{"formula": "trigonal KMnSbI₆", "sg": "P312, #149", "xc": "MACE-MPA-0 (machine-learned potential)", "lowest optical phonon at the zone centre (negative if imaginary) [cm⁻¹]": 24.98}
{"formula": "rhombohedral SrCaNCl", "sg": "R3m, #160", "xc": "DFT (PBEsol)", "lowest optical phonon at the zone centre (negative if imaginary) [cm⁻¹]": 114.9}
{"formula": "Pb6STe5", "sg": "P-3m1", "xc": "DFT (PBEsol)", "lowest optical phonon at the zone centre (negative if imaginary) [cm⁻¹]": 25.85}
{"formula": "CrMn2C", "sg": "Cmcm", "xc": "r2SCAN meta-GGA", "lowest optical phonon at the zone centre (negative if imaginary) [cm⁻¹]": 161.4}
{"formula": "monoclinic AgBi₂F₈", "sg": "C2/m, #12", "xc": "DFT (PBEsol)", "lowest optical phonon at the zone centre (negative if imaginary) [cm⁻¹]": 46.14}
{"formula": "hexagonal ordered LaNiGe₀.₅Si₀.₅", "sg": "P6̄m2, #187", "xc": "MACE-MPA-0 (machine-learned potential)", "lowest optical phonon at the zone centre (negative if imaginary) [cm⁻¹]": 70.63}
{"formula": "tetragonal CaCuBi", "sg": "P4/nmm, #129", "xc": "SevenNet-l3i5 (machine-learned potential)", "lowest optical phonon at the zone centre (negative if imaginary) [cm⁻¹]": 33.66}
{"formula": "orthorhombic MnFe₃PtNi₃", "sg": "Imm2, #44", "xc": "DFT (PBEsol)", "lowest optical phonon at the zone centre (negative if imaginary) [cm⁻¹]": 118.0}
{"formula": "rhombohedral Co₂AgCu", "sg": "R3m, #160", "xc": "EAM (force field)", "lowest optical phonon at the zone centre (negative if imaginary) [cm⁻¹]": 59.91}
{"formula": "KAg2SbSe4", "sg": "I-42m", "xc": "PET-OMAD-S (machine-learned potential)", "lowest optical phonon at the zone centre (negative if imaginary) [cm⁻¹]": -51.03}
{"formula": "Ag2SiSe3", "sg": "P21/c", "xc": "PET-OMat-S (machine-learned potential)", "lowest optical phonon at the zone centre (negative if imaginary) [cm⁻¹]": 20.48}
{"formula": "trigonal RbGaPH", "sg": "P3m1, #156", "xc": "PET-MAD-S 1.6 (machine-learned potential)", "lowest optical phonon at the zone centre (negative if imaginary) [cm⁻¹]": 88.53}
{"formula": "tetragonal LaRuCoB₂", "sg": "I4̄m2, #119", "xc": "MACE-MPA-0 (machine-learned potential)", "lowest optical phonon at the zone centre (negative if imaginary) [cm⁻¹]": 80.81}
{"formula": "Pb4SnS4Se", "sg": "Imm2", "xc": "PET-OMat-S (machine-learned potential)", "lowest optical phonon at the zone centre (negative if imaginary) [cm⁻¹]": -93.28}
{"formula": "monoclinic ScBiS₃", "sg": "P2₁/m, #11", "xc": "PET-OMat-S (machine-learned potential)", "lowest optical phonon at the zone centre (negative if imaginary) [cm⁻¹]": 40.79}
{"formula": "Ti3C2N", "sg": "Immm", "xc": "SevenNet-0 (machine-learned potential)", "lowest optical phonon at the zone centre (negative if imaginary) [cm⁻¹]": 149.8}
{"formula": "monoclinic Pd₂Au₆Al", "sg": "C2/m, #12", "xc": "PET-OMat-S (machine-learned potential)", "lowest optical phonon at the zone centre (negative if imaginary) [cm⁻¹]": 32.90}
{"formula": "Rh3CuZn2", "sg": "Cmmm", "xc": "PET-OMat-S (machine-learned potential)", "lowest optical phonon at the zone centre (negative if imaginary) [cm⁻¹]": 19.04}
{"formula": "YNbAsO", "sg": "P4/nmm", "xc": "SevenNet-0 (machine-learned potential)", "lowest optical phonon at the zone centre (negative if imaginary) [cm⁻¹]": 46.09}
{"formula": "Sr2ZnAl3", "sg": "Cm", "xc": "DFT (PBEsol)", "lowest optical phonon at the zone centre (negative if imaginary) [cm⁻¹]": 88.92}
{"formula": "monoclinic ordered Ga₀.₈Al₀.₂P₀.₆Sb₀.₄", "sg": "Cm, #8", "xc": "DFT (PBEsol)", "lowest optical phonon at the zone centre (negative if imaginary) [cm⁻¹]": 48.24}
{"formula": "tetragonal NaLiSeO₄", "sg": "I4̄, #82", "xc": "SevenNet-0 (machine-learned potential)", "lowest optical phonon at the zone centre (negative if imaginary) [cm⁻¹]": 117.1}
{"formula": "hexagonal CaMgIn", "sg": "P6̄2m, #189", "xc": "PET-OMAD-S (machine-learned potential)", "lowest optical phonon at the zone centre (negative if imaginary) [cm⁻¹]": 79.66}
{"formula": "Sc3PdO", "sg": "Cmcm", "xc": "SevenNet-l3i5 (machine-learned potential)", "lowest optical phonon at the zone centre (negative if imaginary) [cm⁻¹]": 53.46}